Simulation summary

| compound | system | method | remark | result |
|---|---|---|---|---|
| gas-phase reaction CoCp2 + Si(NH2)4 → Co(NH2)Cp + Si(NH2)3(cyclo[CHCHCHCHCH]) | second reactant: a molecular model of an amino group; surface modeled: silicon nitride | PBE0-D3(BJ)//ωB97X-D3(BJ) | not checked against measurements; DFT didn't confirm the whole path; the saddle lies below the separated products; another of the model's groups binds in the highest saddle, which may lie too low; part of the path wasn't followed, so the barrier may be higher | transition-state enthalpy at 298 K (relative to the separated reactants, doublet path) 116.7 kJ/mol |
| gas-phase ligand-exchange reaction RhCl(CO)2 + SiF4 → RhF(CO)2 + SiClF3 | - | PW6B95-D3(BJ)//ωB97X-D3(BJ) | not checked against measurements | transition-state enthalpy at 298 K (relative to the separated reactants, singlet path, step 1 of 2) -7.3 kJ/mol |
| the gas-phase protolysis TaI5 + HN(CH3)2 → Ta(N(CH3)2)I4 + HI | - | ωB97M-V//ωB97X-D3(BJ) | this method missed its lab check on activation energies; part of the path wasn't followed, so the barrier may be higher | transition-state enthalpy at 298 K (relative to the separated reactants, singlet path, step 2 of 2) 8.3 kJ/mol |
| insertion channel of the gas-phase SiHCl + NiCl2 reaction leading to Ni(SiHCl2)Cl | - | PBE0-D3(BJ)//ωB97X-D3(BJ) | the same calculation in ωB97M-V missed its lab check on activation energies; spin-contaminated; part of the path wasn't followed, so the barrier may be higher | transition-state enthalpy at 298 K (relative to the separated reactants, singlet path) -104.9 kJ/mol |
| gas-phase ligand exchange TaH3Cp2 + AlCl3 → TaH3CpCl + AlCpCl2 | - | PBE0-D3(BJ)//ωB97X-D3(BJ) | not checked against measurements | transition-state enthalpy at 298 K (relative to the separated reactants, singlet path, step 2 of 2) 65.7 kJ/mol |
| gas-phase ligand exchange Rh(acac)(cod) + AlCl3 → Rh(cod)Cl + Al(acac)Cl2 | acac: acetylacetonate, cod: 1,5-cyclooctadiene | r2SCAN-D4//ωB97X-D3(BJ) | not checked against measurements; a lower saddle may exist; a far lower saddle may exist | transition-state enthalpy at 298 K (relative to the separated reactants, singlet path, step 1 of 2) -34.1 kJ/mol |
| the gas-phase reaction Ti(N(CH3)2)4 + Si(NH2)4 → Ti(N(CH3)2)3(NH2) + Si(NH2)3(N(CH3)2) | second reactant: a molecular model of an amino group; surface modeled: silicon nitride | r2SCAN-D4//ωB97X-D3(BJ) | not checked against measurements; DFT didn't confirm the whole path; a lower saddle may exist | transition-state enthalpy at 298 K (relative to the separated reactants, singlet path, step 2 of 2) 41.6 kJ/mol |
| gas-phase protolysis PtH(CH3)(cod) + H2 → PtH2(cod) + CH4 | cod: 1,5-cyclooctadiene | ωB97M-V//ωB97X-D3(BJ) | this method missed its lab check on activation energies | transition-state enthalpy at 298 K (relative to the separated reactants, singlet path, step 1 of 2) 78.4 kJ/mol |
| gas-phase ligand exchange Hf(N(CH3)2)3Cp + Al(CH3)3 → Hf(N(CH3)2)2(CH3)Cp + Al(N(CH3)2)(CH3)2 | - | PBE0-D3(BJ)//ωB97X-D3(BJ) | not checked against measurements; the saddle lies below the separated products; part of the path wasn't followed, so the barrier may be higher | transition-state enthalpy at 298 K (relative to the separated reactants, singlet path) -17.5 kJ/mol |
| the gas-phase ligand exchange ReF6 + TiCl4 → ReClF5 + TiCl3F | - | r2SCAN-D4//ωB97X-D3(BJ) | not checked against measurements; strong spin-orbit coupling is left out | transition-state enthalpy at 298 K (relative to the separated reactants, doublet path, step 2 of 2) 47.6 kJ/mol |
| gas-phase insertion Ru(CH3)Cp(CO)2 + SiF2 → Ru(SiF2CH3)Cp(CO)2 | - | PBE0-D3(BJ)//ωB97X-D3(BJ) | the same calculation in ωB97M-V missed its lab check on activation energies; one step's saddle wasn't found in DFT | transition-state enthalpy at 298 K (relative to the separated reactants, singlet path, step 1 of 2) 61.2 kJ/mol |
| the gas-phase ligand exchange Ni(EtCp)2 + Al(CH3)3 → Ni(EtCp)(CH3) + Al(EtCp)(CH3)2 | - | PBE0-D3(BJ)//ωB97X-D3(BJ) | not checked against measurements | transition-state enthalpy at 298 K (relative to the separated reactants, triplet path, step 1 of 2) 22.1 kJ/mol |